Simulation summary

NdRe2Fe10 (Immm, no. 71) / r2SCAN+DMFT at 600 K with a fixed double counting, paramagnetic, with an assumed rate for phonons / ρ_DMFT(600 K): 89 μΩ-cm
Fe8Co (I4/mmm, no. 139) / r2SCAN+DMFT at 600 K with a fixed double counting, paramagnetic, with an assumed rate for phonons / ρ_DMFT(600 K): 66 μΩ-cm / DMFT Seebeck coefficient at 600 K: -1.1 μV/K
Gd2Fe17C3 (R-3m) / r2SCAN+DMFT at 600 K with a fixed double counting, paramagnetic, with an assumed rate for phonons / ρ_DMFT(600 K): 105 μΩ-cm / DMFT Seebeck coefficient at 600 K: -1.3 μV/K
Fe2Co3Al (P-3m1, no. 164), double counting: fixed, bands: r2scan, kelvin: 600 / r2SCAN+DMFT at 600 K with a fixed double counting, paramagnetic, with an assumed rate for phonons / ρ_DMFT(600 K): 171 μΩ-cm / thermopower S (DMFT, PM phase, 600 K): -17 μV/K
Tc7Ni9 (I4/mmm, no. 139) / r2SCAN+DMFT at 600 K with a fixed double counting, paramagnetic, with an assumed rate for phonons (remark: with mostly assumed scattering) / ρ_DMFT(600 K): 28 μΩ-cm / DMFT Seebeck coefficient at 600 K: -6.6 μV/K
Mn2Fe5 (P-1) / r2SCAN+DMFT at 600 K with a fixed double counting, paramagnetic, with an assumed rate for phonons / ρ_DMFT(600 K): 86 μΩ-cm / thermopower S (DMFT, PM phase, 600 K): -2 μV/K
Zr2Mn3Ni (P63/mmc, no. 194), double counting: fixed, bands: r2scan, kelvin: 600 / r2SCAN+DMFT at 600 K with a fixed double counting, paramagnetic, with an assumed rate for phonons / ρ_DMFT(600 K): 113 μΩ-cm
Sc2ZrCo9 (R-3m, no. 166) / r2SCAN+DMFT at 600 K with a fixed double counting, paramagnetic, with an assumed rate for phonons (remark: with mostly assumed scattering) / ρ_DMFT(600 K): 72 μΩ-cm
FeIr (Pm-3m, no. 221) / r2SCAN+DMFT at 600 K with a fixed double counting, paramagnetic, with an assumed rate for phonons / ρ_DMFT(600 K): 55 μΩ-cm / DMFT Seebeck coefficient at 600 K: 0.6 μV/K
ScNiSi (Pnma, no. 62) / r2SCAN+DMFT at 600 K with a fixed double counting, paramagnetic, with an assumed rate for phonons (remark: with mostly assumed scattering) / ρ_DMFT(600 K): 58 μΩ-cm / DMFT Seebeck coefficient at 600 K: -0.7 μV/K
Fe8Al2Si (R-3m), double counting: fixed, bands: r2scan, kelvin: 600 / r2SCAN+DMFT at 600 K with a fixed double counting, paramagnetic, with an assumed rate for phonons / ρ_DMFT(600 K): 176 μΩ-cm / thermopower S (DMFT, PM phase, 600 K): -15 μV/K
Mn2Co21B6 (Fm-3m, no. 225) / r2SCAN+DMFT at 600 K with a fixed double counting, paramagnetic, with an assumed rate for phonons / ρ_DMFT(600 K): 79 μΩ-cm / thermopower S (DMFT, PM phase, 600 K): -5 μV/K
Fe5Pd7 (P4/mmm, no. 123), double counting: fixed, bands: r2scan, kelvin: 600 / r2SCAN+DMFT at 600 K with a fixed double counting, paramagnetic, with an assumed rate for phonons / ρ_DMFT(600 K): 105 μΩ-cm / DMFT Seebeck coefficient at 600 K: -9.7 μV/K
V2Mn3Al (Cmmm) / r2SCAN+DMFT at 600 K with a fixed double counting, paramagnetic, with an assumed rate for phonons (remark: with mostly assumed scattering) / ρ_DMFT(600 K): 112 μΩ-cm
MgIrO4 (P2/c, no. 13), double counting: following, bands: r2scan, kelvin: 600 / r2SCAN+DMFT at 600 K, paramagnetic, with an assumed rate for phonons (remark: with mostly assumed scattering) / ρ_DMFT(600 K): 174 μΩ-cm / DMFT Seebeck coefficient at 600 K: -7.9 μV/K
Ti3Mn (Immm, no. 71) / r2SCAN+DMFT at 600 K with a fixed double counting, paramagnetic, with an assumed rate for phonons (remark: with mostly assumed scattering) / ρ_DMFT(600 K): 51 μΩ-cm / DMFT Seebeck coefficient at 600 K: 11.9 μV/K
Fe5IrSi2 (P-4m2, no. 115) / r2SCAN+DMFT at 600 K with a fixed double counting, paramagnetic, with an assumed rate for phonons / ρ_DMFT(600 K): 156 μΩ-cm / thermopower S (DMFT, PM phase, 600 K): -20 μV/K
TbFe2Ge2 (I4/mmm, no. 139) / r2SCAN+DMFT at 600 K with a fixed double counting, paramagnetic, with an assumed rate for phonons / ρ_DMFT(600 K): 165 μΩ-cm
C36 ZrFe2 (P63/mmc, no. 194) / r2SCAN+DMFT at 600 K with a fixed double counting, paramagnetic, with an assumed rate for phonons / ρ_DMFT(600 K): 120 μΩ-cm
FeCo5Al4 (P4/mmm, no. 123) / r2SCAN+DMFT at 600 K with a fixed double counting, paramagnetic, with an assumed rate for phonons / ρ_DMFT(600 K): 130 μΩ-cm / thermopower S (DMFT, PM phase, 600 K): -14 μV/K
FeRu8 (I4/mmm, no. 139) / r2SCAN+DMFT at 600 K with a fixed double counting, paramagnetic, with an assumed rate for phonons (remark: with mostly assumed scattering) / ρ_DMFT(600 K): 13 μΩ-cm / DMFT Seebeck coefficient at 600 K: 1.2 μV/K
GdCo4B (P6/mmm, no. 191) / r2SCAN+DMFT at 600 K with a fixed double counting, paramagnetic, with an assumed rate for phonons / ρ_DMFT(600 K): 84.9 μΩ-cm
NbV2O7 (Pa-3, no. 205) / r2SCAN+DMFT at 600 K, paramagnetic, with an assumed rate for phonons (remark: with mostly assumed scattering) / ρ_DMFT(600 K): 305 μΩ-cm / DMFT Seebeck coefficient at 600 K: -15.8 μV/K
TbFe6Al6 (Immm, no. 71) / r2SCAN+DMFT at 600 K with a fixed double counting, paramagnetic, with an assumed rate for phonons / ρ_DMFT(600 K): 138 μΩ-cm / thermopower S (DMFT, PM phase, 600 K): 1 μV/K
NbFe3Ni12 (Im-3m, no. 229), double counting: fixed, bands: r2scan, kelvin: 600 / r2SCAN+DMFT at 600 K with a fixed double counting, paramagnetic, with an assumed rate for phonons / ρ_DMFT(600 K): 144 μΩ-cm
FeCoB (Fmmm) / r2SCAN+DMFT at 600 K with a fixed double counting, paramagnetic, with an assumed rate for phonons / ρ_DMFT(600 K): 71 μΩ-cm
Ca4Ru6O19 (I23) / r2SCAN+DMFT at 600 K, paramagnetic, with an assumed rate for phonons / ρ_DMFT(600 K): 241 μΩ-cm
Ba4Ag3Mn2O4Se4 (Ibam, no. 72) / PBEsol+DMFT at 600 K, paramagnetic, with an assumed rate for phonons (remark: with mostly assumed scattering) / ρ_DMFT(600 K): 1006 μΩ-cm / DMFT Seebeck coefficient at 600 K: 73.6 μV/K
CaEr2Fe4Ge4 (Immm) / r2SCAN+DMFT at 600 K with a fixed double counting, paramagnetic, with an assumed rate for phonons / ρ_DMFT(600 K): 210 μΩ-cm
FeCo2Ni8 (C2/m), double counting: fixed, bands: r2scan, kelvin: 600 / r2SCAN+DMFT at 600 K with a fixed double counting, paramagnetic, with an assumed rate for phonons / ρ_DMFT(600 K): 52.9 μΩ-cm / thermopower S (DMFT, PM phase, 600 K): 16 μV/K
Dy2Co5B4 (Fmmm, no. 69) / r2SCAN+DMFT at 600 K with a fixed double counting, paramagnetic, with an assumed rate for phonons (remark: with mostly assumed scattering) / ρ_DMFT(600 K): 98 μΩ-cm
Fe3AlC (R-3m, no. 166) / r2SCAN+DMFT at 600 K with a fixed double counting, paramagnetic, with an assumed rate for phonons (remark: with mostly assumed scattering) / ρ_DMFT(600 K): 97 μΩ-cm